Calculated properties

| crystal | case | method | remark | ΔE_ads for the molecularly adsorbed state (negative = stable) [eV] |
|---|---|---|---|---|
| amorphous SiO₂ film surface with an areal OH density of 4.1/nm² | methoxo(methyl)bis(methylcyclopentadienyl)hafnium adsorbed on a full inhibitor layer of trimethoxy(propyl)silane (bound by Si(nPr)(OMe)3 + H* → SiC5H13O2* + CH4O; 2.8 per nm²), less one molecule per cell,, 1.45 nm² supercell | HSE06-D3(BJ)//r²SCAN+rVV10 | not checked against measurements; one patch of a glass that a learned potential made; the slab has a lower form | -0.90 |
| bare (110) face of molybdenum | MoOF4 adsorbed on a full inhibitor layer of bis(dimethylamino)dimethylsilane (bound by SiMe2(NMe2)2 → SiC6H17N2* + ½ H2; 2.0 per nm²), less one molecule per cell,, 1.54 nm² supercell | rev-vdW-DF2//r²SCAN+rVV10 | not checked against measurements | -3.88 |
| bare (0001) face of ruthenium | tricarbonyl(trimethylenemethane)ruthenium adsorbed on a full inhibitor layer of benzaldehyde (bound by benzaldehyde → C7H5O* + ½ H2; 2.5 per nm²), 1.57 nm² supercell | rev-vdW-DF2//r²SCAN+rVV10 | not checked against measurements | -0.61 |
| bare a-Al₂O₃ | MoO2Cl2 adsorbed on a full inhibitor layer of (dimethylamino)trimethylsilane (bound by SiMe3(NMe2) → SiC4H12N* + CH3*; 0.9 per nm²), 1.11 nm² supercell | optB88-vdW//r²SCAN+rVV10 | not checked against measurements; includes a rearrangement of the surface; one patch of a glass that a learned potential made | -1.77 |
| bare (110) face of tungsten | tricarbonyl(cycloheptatriene)molybdenum adsorbed on a full inhibitor layer of bis(dimethylamino)dimethylsilane (bound by SiMe2(NMe2)2 → SiC4H12N* + C2H6N*; 1.3 per nm²), 1.48 nm² supercell | optB88-vdW//r²SCAN+rVV10 | not checked against measurements; it binds more strongly between the inhibitors | -0.73 |
| a-Si₃N₄ with 4.3 NH₂/nm² and 4.3 NH/nm² | RuO4 adsorbed on a full inhibitor layer of 2,2,6,6-tetramethyl-3,5-heptanedione (enol) (bound by Hthd + NH2* → C11H19O2* + NH3; 1.7 per nm²), less one molecule per cell,, 1.16 nm² supercell | HSE06-D3(BJ)//r²SCAN+rVV10 | not checked against measurements; one patch of a glass that a learned potential made; the reference layer relaxed to a lower form; the slab has a lower form | -0.72 |
| TiN(100) (clean surface) | tricarbonyl(2,3-dimethylbutadiene)ruthenium adsorbed on a full inhibitor layer of butanethiol (bound by BuSH → C4H9S* + ½ H2; 5.6 per nm²), less one molecule per cell,, 1.78 nm² supercell | optB88-vdW//r²SCAN+rVV10 | not checked against measurements; its electronic state is in doubt; the reference layer relaxed to a lower form | -0.64 |
| hydroxylated (1̄11) surface of monoclinic HfO₂ with terminal and bridging OH coverages of 2.3 and 2.3 nm⁻², respectively | (dimethylamino)trimethylsilane adsorbed, 1.31 nm² supercell | HSE06-D3(BJ)//r²SCAN+rVV10 | not checked against measurements | -1.32 |
| bare (111) face of copper | HfCl4 adsorbed on a full inhibitor layer of 3-hexyne (bound by hexyne → C6H9* + ½ H2; 2.7 per nm²), 1.48 nm² supercell | optB88-vdW//r²SCAN+rVV10 | not checked against measurements; the inhibitors move aside, over an unknown barrier | -0.90 |